r2SCAN+rVV10 gives the band of the Hf-O stretch of OH bonded to Hf (one mode per cell) at the reacting site after the step Hf-O-H* + AlMe3 → Hf-O-AlMe2* + CH4 (earlier: HfCl4 binds at O-H and loses Cl as HCl, then H2O replaces the grafted group's Cl with OH, releasing HCl (three times)) on SiO2(101) (α-cristobalite, 4.9 single silanols/nm²) (1.6 nm² cell) (remark: not checked against measurements; the product may have lower forms; less sure, as it couples to atoms that were held) an IR intensity per cell with the field normal to the surface of 0.1 km/mol.